Computed values

Crystal & Theory & Result \\
\hline
Ge, doped with 10^20.35 cm⁻³ Ga, grown at 450 °C with 10^−3.5 bar of hydrogen & our DFT code (r²SCAN) & log₁₀ of the free-hole density n_h in cm⁻³ 20.35 \\
3C polytype of SiC containing 10^18 Al dopant atoms/cm³ after growth at 1800 °C with anion share 0.8 & our DFT code (r²SCAN) & log₁₀ of the free-hole density n_h in cm⁻³ 17.91; acceptor transition level relative to the VBM 0.0839 eV; thermodynamic supersaturation -1.25 eV \\
zinc-doped AlSb containing 30 mol% GaSb, with a dopant concentration of 10^20.35 cm⁻³, after growth in 10^−3 bar of hydrogen at 700 °C and anion share 1 followed by annealing at 350 °C & VASP (PBEsol with hybrid band edges) & log₁₀ of the free-hole density n_h in cm⁻³ 20.19; acceptor transition level relative to the VBM 0.0267 eV; log₁₀ of the charge carried by compensating defects in e per cm³ 19.48; thermodynamic supersaturation 0.0696 eV \\
SnS:Tl ([Tl] = 10^18.75 cm⁻³, growth temperature 300 °C, anion share 1) & VASP (PBEsol with hybrid band edges) & log₁₀ of the free-hole density n_h in cm⁻³ 18.77; thermodynamic supersaturation -0.311 eV \\
Zn-doped CuGaO2 (10^20.48 cm⁻³) grown at 1080 °C with an anion share of 0.75 and a Cu share of 0.5 & our DFT code (r²SCAN) & log₁₀ of the free-hole density n_h in cm⁻³ 20.07; log₁₀ of the charge carried by compensating defects in e per cm³ 15.79 \\
MoS2:Nb ([Nb] = 10^20.51 cm⁻³, growth temperature 1100 °C, anion share 0.8) & our DFT code (r²SCAN) & log₁₀ of the free-hole density n_h in cm⁻³ 20.51; acceptor transition level relative to the VBM 0.0980 eV; thermodynamic supersaturation -0.274 eV \\
GaSe doped with cadmium (10^18.05 cm⁻³) and tellurium (10^20.7 cm⁻³) at a growth temperature of 900 °C and an anion share of 1 & our DFT code (r²SCAN) & log₁₀ of the free-hole density n_h in cm⁻³ 17.51; log₁₀ of the charge carried by compensating defects in e per cm³ 14.36; thermodynamic supersaturation 0.00176 eV \\
CuI with 35% CuBr, doped with 10^19.25 cm⁻³ Li, grown at 250 °C with anion share 0.6 & VASP (PBEsol with hybrid band edges) & log₁₀ of the free-hole density n_h in cm⁻³ 18.03; acceptor transition level relative to the VBM 0.181 eV; log₁₀ of the charge carried by compensating defects in e per cm³ 17.97 \\